First-principles data

Crystal & Space group & Case & Method & Remark & Result \\
\hline
amorphous In-Ga-O with In:Ga = 1:2 & - & O atom (neighbours Ga at 1.83 Å (which has 4 O), Ga at 1.98 Å (4 O), In at 2.08 Å (6 O); 3.77 Å from the defect) at interstitial H (charge -1; as H on metal; nearest metals Ga at 1.8 Å, In at 1.9 Å, In at 2.7 Å, Ga at 2.9 Å and Ga at 3.4 Å) & HSE06 on r²SCAN geometries & such values missed their lab check; a learned potential made the glass; usually not the lowest form at this charge & oxygen-17 quadrupolar coupling C_Q 5.66 MHz; quadrupolar asymmetry parameter η$_Q$ 0.72 \\
surface reaction NH(ads) → H(ads) + N(ads) on Co/Si-terminated CoSi(100) & - & - & optB88-vdW//rev-vdW-DF2 & not checked against measurements & reaction energy for separately adsorbed reactants and products 0.68 eV \\
H/O/TiN(111) with a full O layer on the next-layer N sites and an H:O ratio of 1:3, H sitting on O & - & trimethylaluminium adsorbed, 0.93 nm² supercell, gas pressure 10 Pa & transition-state theory on r²SCAN+rVV10 & not checked against measurements & log10(θ) at adsorption-desorption equilibrium for the intact molecule, 250 °C, reactions ignored -0.1 \\
gaseous GeH2(OiPr) & - & name: dihydrido(isopropoxo)germanium & ωB97M-V//ωB97X-D3(BJ) & not checked against measurements & adiabatic ionisation potential (AIP) 7.07 eV \\
diamond (C) & - & defect pair of a lattice vacancy and a B substitutional, charge 0, spin 1/2, about Cs symmetry, nucleus: C with 4 C at 1.54 to 1.56 Å, 2.44 Å from the atom with the most spin, mean of 2 alike, the higher in isotropic coupling's size of 2 such & PBEsol on HSE06 geometries & may be spin-contaminated & ¹³C Fermi contact term a 19.8 MHz; ¹³C anisotropic hyperfine parameter b (A∥ = a + 2b) 3.24 MHz; net unpaired spin inside the atomic Voronoi polyhedron 0.025 electrons \\
trimethylsilylated α-cristobalite SiO$_2$(101) (2.4 OSiMe3/nm², 2.4 OH/nm²) & - & surface Si atom (bonded to O and 2 C, and to F of the adsorbate; 1.4 Å below the adsorbate-free surface's top heavy atom; one of 2 alike) beside reacted ClF3 (split into CH3Cl (with CH3 from the slab, with no bond to the surface), CH3F (with CH3 from the slab, with no bond to the surface) and 2 × F (on Si)), at a coverage of 0.61/nm² & PBEsol ΔSCF on r²SCAN+rVV10 geometries & its lab check passed, but had no case like this; one of several forms of this termination; other products may be lower & silicon 2p3/2 ionisation energy referred to the adsorbate-free surface's vacuum level after calibration against a single measured line 106.71 eV; ΔBE(Si 2p3/2) vs. the substrate peak -0.87 eV \\
the gas-phase reaction Sn(iPr)(NMe2)3 + NH3 → Sn(NH2)(NMe2)3 + C3H8 & - & - & ωB97M(2)//PBE0-D3(BJ) & not checked against measurements; the barrier from the reactants' complex may be much higher & single-step enthalpy barrier at 298 K from separated reactants 171.4 kJ/mol \\
Cu & Fm-3m & cleavage through a sheet of Se on Cu sites in the (111) plane, 4.52 Se per nm² or 1 per 4 primitive cells of the plane, neutral cell, cut between atomic planes 2.06 Å apart, with Se on the relaxed surface after cleaving & r2SCAN meta-GGA & - & work function Φ (of the face with Se) 4.91 eV \\
gas-phase dissociative ionization e⁻ + IrCp(C4H6) → Ir(C4H6) + Cp⁺ + 2 e⁻ & - & ligand: butadiene & ωB97M-V//ωB97X-D3(BJ) & not checked against measurements & thermodynamic energy threshold E$_{thr}$ at 0 K 13.86 eV \\
TiCl$_2$(ads) → TiCl(ads) + Cl(ads) on Al-terminated γ-TiAl(110) & - & - & rev-vdW-DF2 & this method puts whole depositions too far uphill & reaction energy for separately adsorbed reactants and products 0.80 eV \\
orthorhombic TiSi$_2$ & Fddd, #70 & C54 structure, axes b < a < c, in compression along [010], other stresses relaxed & r2SCAN meta-GGA & past the first instability in r2SCAN & smallest eigenvalue ρv² of the acoustic tensor under 14% compressive strain 51.5 GPa \\
polar orthorhombic ZrO$_2$ & - & S-on-O substitution, Wyckoff 4a site, coordinated by 3 Zr and 1 O, mean neighbour distance 2.23 Å & r²SCAN with HSE06 band edges & the host's gap may be too narrow; the carriers probably lie mostly on the host's atoms & trap level E$_t$ − E$_v$ (0/2+) 1.87 eV; trap depth E$_c$ − E$_t$ (0/2+) 3.63 eV \\
low-density a-InGaZnO$_4$ (ρ = 5.24 g/cm³) & - & Ga atom (neighbours O at 1.82, 1.83 and 1.86 Å; H at 1.62 Å; nearest metal Ga at 3.06 Å; 1.62 Å from the defect) at an O vacancy holding two H (charge +2; as one H on metal and a hydroxyl; the missing O was bonded to 2 In and 1 Ga; nearest metals Ga at 1.8 Å, In at 2.3 Å, In at 2.4 Å, Ga at 3.2 Å and In at 3.4 Å) & LAK ΔSCF on r²SCAN geometries & not checked against measurements; a learned potential made the glass; without the cell's charged background, about 0.2 eV higher per unit of positive charge & XPS chemical shift ΔE$_b$ of the Ga 2p level relative to its mean in the defect-free film 0.46 eV \\
GeAsSe & Pnna & interstitial N & HSE06 hybrid DFT & a lower state may be missing; this method missed its lab check on levels & FWHM at 300 K of the luminescence from hole capture by a centre of charge -1 0.29 eV \\
AlCl3* → AlCl2* + Cl* on Al/Co-terminated CoAl(110) & - & - & rev-vdW-DF2 & this method puts whole depositions too far uphill & reaction energy for separately adsorbed reactants and products -0.40 eV \\
otherwise clean Si(001)-2×1 & - & reaction C2H5* → H* + C2H4(g) (β-hydride elimination; the group's β H atom goes to a surface Si atom that is two bonds from its site) at the two atoms of one dimer (Si-C2H5 and Si-H), 2.36 nm² cell & r²SCAN+rVV10 & a state with two lone dangling bonds may have a lower, spin-polarized form & d_H-Si (new bond, final state) 1.49 angstrom \\
Ru(0001), with a quarter layer of O in hcp hollows (2×2) & - & adsorbed product of the step Ru(dmbd)(CO)3 → C9H9O3Ru* + H* (Ru(dmbd)(CO)3 dissociates at a C-H bond of one of the diene's methyls; dmbd = 2,3-dimethylbutadiene), coverage 0.99 per nm² & r²SCAN on r²SCAN+rVV10 geometries & the product may have lower forms & work function Φ of the adsorbate/substrate system 4.23 eV \\
restructured clean m-HfO$_2$(001) after substituting 2 F for each of 8.5 O atoms per nm² & - & 1.05 nm^2 surface supercell & r²SCAN+rVV10 & a rebuilt layer, which a real surface needn't reach; from a provisional projection & average F–Hf ICOHP of added F bonded to 2 Hf -4.35 eV; mean ICOBI per F–Hf bond, added F with 2 Hf neighbours 0.44 \\
H$_3$PO$_4$-mediated Si–O cleavage of Si(OH)$_3$-OGe(OH)$_3$ in water (cluster model for the oxide of SiGe) & - & associative pathway, 3 additional explicit waters, etchant concentration 1 mol/L & PBE0-D3(BJ)/SMD//B3LYP-D4 & this method missed its lab check & Δ‡G at 25 °C (greatest increase from the reactants or any preceding local minimum) 57.9 kJ/mol; log10 of the per-bond transition state theory rate in s⁻¹ at 25 °C in 1 M etchant 2.6 \\
4H-SiC(11$\bar{2}$0)/SiO$_2$ interface structure & - & Si atom (bonded to 4 O at 1.58 to 1.66 Å; 1.7 Å into the amorphous SiO2 from the interface) in a stack & HSE06 ΔSCF & atoms' shifts narrowly missed their lab check; one small model of the interface; the frozen core made Si's shifts 12% too large in test molecules; includes this model's interface dipole & Si 2p chemical shift from the average binding energy in the bulk-like region of the 4H-SiC 2.01 eV \\
reaction CH$_3$CH$_2$CH$_2$(a) → CH$_3$CHCH$_2$(a) + H(a) on IrSi(011), Si termination, b < a < c axis convention & - & - & rev-vdW-DF2 & - & d(C–H) at the transition state for the bond being cleaved 1.92 angstrom; ν$_{imag}$ of the transition state (magnitude, slab frozen) 130 1/cm; net QTAIM charge on the adsorbate in the transition state -0.29 e; ZPE(TS) − ZPE(reactant state) -0.16 eV \\
aqueous cleavage of the Si-O bond of Si(OH)2-O in the ring Si(OH)2O(SiH2O)4 (a cluster model of SiO2) by OH⁻ & - & associative pathway, 3 additional explicit waters, etchant concentration 1 mol/L & B3LYP-D4/C-PCM & this method missed its lab check & Gibbs free energy increase at 25 °C between the two points that define the ωB97M-V barrier 80.0 kJ/mol \\
an isolated pair of neutral Cr atoms & - & lowest electronic state found, spin-unrestricted & scalar-relativistic MP2 & less sure, as one determinant describes the pair poorly; unlike r2SCAN's & N$_α$ − N$_β$ at R = 1.4 Å 2 \\
wurtzite AlN with Lu on 8.33% of the cation sites & - & (0001) film at 0% biaxial strain, one quasi-random Al44Lu4N48 cell & r²SCAN+rVV10 & not checked against measurements & a-axis lattice parameter 3.156 angstrom; c-axis length 5.009 angstrom \\